Calculated properties

HSE06 gives a complex of arsenic substituting for nitrogen and arsenic substituting for nitrogen in wurtzite gallium nitride in P63mc, No. 186 (charge +1, spin 1/2, about Cs symmetry, nucleus: Ga with 2 N at 1.87 Å and 2 As at 2.29 Å, 2.29 Å from the atom with the most spin) (remark: the isotropic part lacks core polarization) a smallest-magnitude principal value of the ⁶⁹Ga hyperfine tensor of 9.33 MHz, a ⁶⁹Ga principal hyperfine coupling constant (second largest in magnitude) of -74.8 MHz and a principal value of A(⁶⁹Ga) with the greatest magnitude of -78.6 MHz.

HSE06 gives Li on Ga's site next to Ti on Ga's site in β-Ga2O3 in C2/m (charge +1, spin 1, on the Ga site with 4 O at a mean 1.84 Å and the Ga site with 6 O at a mean 2.00 Å, about C1 symmetry, nucleus: Ga with 4 O at 1.82 to 1.89 Å, 4.73 Å from the atom with the most spin) (remark: the isotropic part lacks core polarization) a smallest-magnitude principal value of the ⁶⁹Ga hyperfine tensor of -37.7 MHz, a ⁶⁹Ga principal hyperfine coupling constant (second largest in magnitude) of -39.4 MHz and a principal value of A(⁶⁹Ga) with the greatest magnitude of -40.3 MHz.